First-principles data

[r2SCAN] AgCuZnGeS4 (space group I-4), (213) surface (remark: may be polar): surface energy per unit area = 0.58 J m-2
[r²SCAN+rVV10] Mg3GeTe (space group R-3m): density ρ = 3.50 g/cc, energy relative to competing phases = 35 meV atom⁻¹, cohesive energy per atom = 2.99 eV atom⁻¹